DFT results

O7ScSi2Y [C2, no. 5] / LDA / atomic volume 11.8 Å³ per atom